Computed values

Crystal & System & Functional & Remark & Result \\
\hline
bare cubic TaN(100), distorted & Si atom (in H4NSi2; bonded to 3 H and N) of reacted trisilylamine (split into SiH2 (on N and Ta), 3 × H (on Ta) and H4NSi2 (on N and Ta)), coverage 0.65 per nm² & PBEsol ΔSCF on r2SCAN+rVV10 geometries & not checked against measurements; the thin slab distorts; the surface is metastable, as it has a lower form; the slab is probably too thin, so it may be 0.4 eV off; other products may be lower & core-level Si 2p3/2 binding-energy shift (relative to Si bonded to 3 H and N in gaseous SiH3(NSi2H6), after adding the adsorbate-free surface's work function) -2.34 eV \\
aqueous cleavage of the Si-O bond of Si(OH)2(O⁻)-OSiH3 (a cluster model of SiO2 in an alkali) by acid hydrolysis with H3O⁺ & 3 further explicit waters, etchant at 1 mol/L, associative path & ωB97M-V/C-PCM//B3LYP-D4 & this method missed its lab check; in ωB97M-V/SMD it lies below a neighboring minimum, so is no barrier from that side & Gibbs energy of the second transition state relative to the separated reactants (2 H transfers, 25 °C) -20.4 kJ/mol; Gibbs energy of the third transition state relative to the separated reactants (Si-O breaks and H transfer, 25 °C) -25.4 kJ/mol \\
an isolated pair of neutral Mn and Co atoms & lowest electronic state found, head-on collision, by centre-of-mass energy & scalar-relativistic CCSD(T) & not checked against measurements & distance of closest approach (at 30 eV) 1.128 Å; distance of closest approach (at 100 eV) 0.906 Å; distance of closest approach (at 300 eV) 0.704 Å; distance of closest approach (at 1000 eV) 0.515 Å; distance of closest approach (at 3000 eV) 0.3599 Å \\
gaseous AsH2(OEt) & name: ethoxyarsine & ωB97X-D3(BJ) & - & zero-point energy 2.367 eV \\